Calculated properties

According to DD-r2SCAN, a Re atom occupying a Hf lattice site (Re_Hf) in monoclinic HfO₂ [P2₁/c] (net magnetization 1 μB (q = -2), 0 μB (q = -3), metastable geometry for q = -2) (remark: one charge is never the lowest (negative U)) has a generalized coordinate change ΔQ, charge states -2/-3 of 2.40 amu^½ Å and a largest atom displacement on changing charge state, -2/-3 of 0.13 Å.